Computed values

formula; symmetry; system; theory; remark; surface energy σ [J m⁻²]
MgZrNi4; F-43m; (100) surface, no spin; DFT-r2SCAN; -; 2.13
BeTa4Si3As4; No. 111; (001)-oriented surface; DFT-r2SCAN; -; 0.87
Co2BiSbS2; No. 4; (10-2)-oriented surface, nonmagnetic calculation; r2SCAN+rVV10; -; 1.19
Ba5Sn2O9; C2/m; (100) surface; DFT-r2SCAN; -; 0.65
Al3Ca; No. 166; (01-12)-oriented surface; DFT-r2SCAN; -; 0.85
Hf3Ta2Si3; P63/mcm; (11-22) surface; DFT-r2SCAN; -; 2.30
LuGdRb2O4; No. 10; (001)-oriented surface; r2SCAN+rVV10; -; 0.78
V12PtMg5O36; No. 2; (20-1)-oriented surface; DFT-r2SCAN; perhaps lowered by a distortion; 0.91